- surface reaction MoO2(C2H5)I_ads → MoO2I_ads + C2H5_ads over Mo(110): optB88-vdW//rev-vdW-DF2 (remark: this method puts whole depositions too far uphill; a bond is so stretched that an adsorbate may be little more than its pieces) reaction energy for separately adsorbed reactants and products -0.45 eV
- hydroxylated m-ZrO2(-111) with 4.5 × 10¹⁴ bridging OH/cm², reaction Hacac → acac* + H* (by O-H scission; Hacac = acetylacetone (enol)), 1.33 nm² cell: HSE06-D3(BJ)//r²SCAN+rVV10 (remark: not checked against measurements) reaction energy with the products still adsorbed, referenced to the separated reactants -1.79 eV
- gaseous BMe2(OAc), name: (acetato)dimethylborane: ωB97M-V//ωB97X-D3(BJ) (remark: not checked against measurements) vertical ionization energy 10.66 eV, adiabatic ionisation potential (AIP) 9.44 eV
- surface reaction CH3CH(C)NC(CH3)N_ads → CH3C(N)N_ads + CH3CHC_ads over Co(0001): rev-vdW-DF2 C–N distance in the transition state, breaking bond 2.04 Å, modulus of the imaginary harmonic frequency of the transition structure on a rigid slab 351 cm^-1, net charge on the adsorbate at the saddle point (Bader partitioning) -1.52 e, ΔZPE‡ (forward) -0.11 eV
- reaction Rh(CH2CHCH2)3(g) + 3/2 H2(g) → Rh(s) + 3 CH3CHCH2(g): rev-vdW-DF2 (remark: this method missed its lab check, putting depositions too far uphill) ΔE_rxn (electronic) -1.94 eV, ΔG at 200 °C with each gas at 1 bar -2.59 eV, ΔG at 300 °C with each gas at 1 bar -2.77 eV, ΔG at 400 °C with each gas at 1 bar -2.94 eV
- trigonal Ni2Ga3 (P-3m1, trigonal): PBEsol + Boltzmann transport (remark: the same calculation in r2SCAN missed its lab check) electron mean free path λ along a at 295 K, from the ρλ product and the phonon-limited resistivity 17.8 nm, phonon-limited electron mean free path at 295 K along the c axis, calculated as ρλ divided by the phonon-limited resistivity 19.2 nm, current-weighted average electronic mean free path in the a direction at 295 K 19.0 nm, electron mean free path along [001], weighted by contribution to the current, at 295 K 20.7 nm
- the gas-phase reaction Ge(Me-amd)2 → Ge(Me-amd) + Me-amd, Me-amd: N,N'-dimethylacetamidinato: CCSD(T)//PBE0-D3(BJ) (remark: not checked against measurements; the program warned about an electronic state) bond-breaking enthalpy at 298 K 314.7 kJ/mol
- bare Ru(0001), C atom (in C14H16Ru; bonded to 2 C and Ru, and to Ru of the surface) of reacted Ru(EtCp)2 (split into C14H16Ru (on Ru) and 2 × H (on Ru)), coverage 0.99 per nm²: r²SCAN+rVV10 (remark: other products may be lower) d_min(C–C) 1.44 Å, max. C-C bond distance 1.45 Å, C–Ru bond length 2.24 Å, C–Ru(surf) bond length 2.05 Å, height above the topmost non-hydrogen atom of the adsorbate-free surface 2.0 Å